| Formula | Space group | Case | Theory | Ionization potential [eV] |
|---|---|---|---|---|
| NaP | P212121 | (001) surface, 5.0 Å film | r2SCAN+rVV10 | 2.80 |
| KInSbH | R3m | (11-20) face, 11.3 Å film | r2SCAN+D3(BJ) | 4.07 |